Calculated properties

r2SCAN ΔSCF gives a tungsten–sulfur divacancy in 2H-tungsten disulfide (2H polytype, at the measured lattice, charge -2, atom: S with 2 W at 2.34 to 2.38 Å, 2.4 Å from the defect) (remark: such values missed their lab check, which had only other elements; the ground state's spin is unsure) a S 2p binding energy shift with respect to the pristine bulk of -2.08 eV, an initial-state contribution to the S 2p core-level shift relative to the perfect crystal of -1.85 eV and a core-hole screening component of the sulfur 2p XPS chemical shift vs. the defect-free crystal of -0.23 eV. r2SCAN + harmonic transition-state theory predicts that a regular Si-O bond near the interface of HfO2/SiO2 on Si(110) (1.0 Å into the amorphous SiO2 from interface 1, the upper (110) face of Si against SiO2, total charge 0, reaction: among the atoms of Si-O + H2O, a step that breaks O-H and forms O-H, O-Hf and Si-O) (remark: one path at one site in one model; a more direct path may be much lower; may include a change elsewhere in the stack; only H's modes are counted; no tunnelling; not checked against measurements) has a hydrogen/deuterium rate ratio of the forward reaction at 125 °C of 2.8, a hydrogen/deuterium rate ratio of the forward reaction at 400 °C of 2.0, a KIE (kH/kD) of the reverse reaction at 125 °C of 3.4 and a KIE (kH/kD) of the reverse reaction at 400 °C of 2.3. r²SCAN predicts that an O atom (bonded to 4 Zn; 3.64 Å from the defect) at an O vacancy holding one H (charge +1; as H on metal; the missing O was bonded to 4 Zn; nearest metals Zn at 1.7 Å, Zn at 1.9 Å, Zn at 2.1 Å, Zn at 2.4 Å and Zn at 3.4 Å) in amorphous Ga-Zn oxide (Ga:Zn = 1:2) (remark: not checked against measurements; a learned potential made the glass; without the cell's charged background, about 0.2 eV higher per unit of positive charge; with the core hole its sign may differ) has an O 1s BE shift (initial state only) vs. mean O BE of the defect-free film of 0.70 eV and an O 1s binding energy shift without final-state effects, relative to the same atom in the absence of the defect of 0.18 eV. a mean-field microkinetic model on optB88-vdW//rev-vdW-DF2 (worse than guessing on published processes) predicts that the Ti(C6H6)2/purge/SiH3CH3/purge sequence for thermal ALD of TiSi2 on Si-terminated C49-TiSi2(021) (cell with a < c < b) (doses: 10 Pa for 2 s then 100 Pa for 10 s, with 5 s purges) (remark: this model missed its lab check; growth from the precursor alone may be false; the model has no sink for the precursor's carbon, so any that stays limits growth; no growth of TiSi2, with solid SiC favoured; that may be false, as this functional puts deposition too far uphill) has a net per-cycle Si growth at 400 °C of 0.015 atoms/nm² and a net per-cycle Ti growth at 400 °C of 0.0073 atoms/nm². G0W0@ωB97X-D3(BJ)//ωB97X-D3(BJ) predicts that gaseous SnCl3(OH) (name: trichloro(hydroxo)tin) (remark: not checked against measurements) has a BE of occupied level 2 (levels counted from the highest, degeneracies grouped) of 12.5 eV, a BE of occupied level 3 (levels counted from the highest, degeneracies grouped) of 12.5 eV, a BE of occupied level 4 (levels counted from the highest, degeneracies grouped) of 12.8 eV, a BE of occupied level 5 (levels counted from the highest, degeneracies grouped) of 12.8 eV, a BE of occupied level 6 (levels counted from the highest, degeneracies grouped) of 13.7 eV and a BE of occupied level 7 (levels counted from the highest, degeneracies grouped) of 14.4 eV. r2SCAN+rVV10 predicts that the reaction Si-H* + TaF5 → Si-TaF4* + HF (ligand exchange on a hydrogen-ended surface) on Si(100)-(2×1) with a monolayer of hydrogen (one H on every dimerized Si) (calculated in a cell of 1.18 square nanometers) has a TS bond length of the new H-F bond of 1.13 angstrom, a TS bond length of the new Ta-Si bond of 2.80 angstrom, a saddle-point distance R(Si···H) of the bond broken in the reaction of 1.88 angstrom, a saddle-point distance R(Ta···F) of the bond broken in the reaction of 2.15 angstrom and a TS imaginary frequency (lower bound) of 655 cm⁻¹. PBE0-D3(BJ)//ωB97X-D3(BJ) predicts that the exit-channel complex of the gas-phase PtF6 + In(CH3)3 → Pt(CH3)F5 + In(CH3)2F ligand exchange (total spin 1) (remark: not checked against measurements; strong spin-orbit coupling is left out) has a H − H(separated reactants) at 298 K of -508.5 kJ mol⁻¹. rev-vdW-DF2 predicts that solid Cr(tBu-amd)2(C5H7N2) (C5H7N2 has SMILES Cc1cc(C)[n-]n1) (P21/c phase, molecular solid, 4 formula units in each primitive cell) (remark: this method missed its lab check on differences between like compounds; this functional's sublimation energies depend on the pseudopotentials) has an E_sub (no ZPE or thermal corrections) of 141.0 kJ mol⁻¹, a heat of sublimation at 298 K (approximated as static energy − 2RT) of 136.0 kJ mol⁻¹, an energy cost of breaking up the lattice into free molecules without geometry relaxation of 146.0 kJ mol⁻¹ and a monomer relaxation energy E(optimized) − E(crystal geometry) of -5.0 kJ mol⁻¹. LDA predicts that a 6-layer stack of MoS2 in AbA BcB CaC AbA CaC BcB stacking (sites lettered from the bottom, anions in capitals) (remark: not checked against measurements) has a lattice parameter fixed to that of the isolated monolayer of 3.120 angstrom, an out-of-plane potential difference (top minus bottom, in vacuum) of -82.5 mV and an OOP 2D polarization (positive when pointing up) of -0.730 pC/m. PBEsol on r2SCAN geometries gives Sc on Ni's site in NiSi2 (Fm-3m) (remark: not checked against measurements) a Sc impurity formation energy, referenced to bulk Sc and bulk Ni of 3.25 eV. r²SCAN predicts that an In atom (neighbours O at 2.13, 2.13, 2.15, 2.15, 2.24 and 2.44 Å; nearest metal Zn at 3.02 Å; 4.35 Å from the defect) at an O vacancy holding one H (charge 0; as H on metal; the missing O was bonded to 1 In, 1 Ga and 1 Zn; nearest metals Ga at 1.9 Å, Zn at 2.0 Å, In at 2.1 Å, In at 3.2 Å and In at 3.2 Å) in amorphous In-Ga-Zn oxide (In:Ga:Zn = 2:3:1) (remark: not checked against measurements; a learned potential made the glass; it may ionize in a larger cell; this method's Ga and In couplings were 30 to 70% too small in two measured radicals; the isotropic part lacks core polarization; this form is never the stable one in HSE06) has a Fermi contact term for ¹¹⁵In of 231 MHz, a smallest-magnitude principal value of the ¹¹⁵In hyperfine tensor of 229 MHz, a principal value of A(¹¹⁵In) with the second-largest magnitude of 230 MHz and a largest-magnitude principal value of the ¹¹⁵In hyperfine tensor of 232 MHz. PBEsol predicts that the A-type step on the (111) surface of cubic Ni (nickel) (No. 225) (vicinal (223), 9.9 Å terraces, step height 1 ML, no reconstruction, Ni site with CN = 7 for r_cut = 2.94 Å) has an outward displacement from the bulk position normal to the vicinal surface of -0.10 angstrom, a mean bond strain with respect to the bulk crystal of -1.8 %, an εd − EF (occupied states only) of -1.66 eV and an on-site magnetic moment m of 0.74 Bohr magnetons.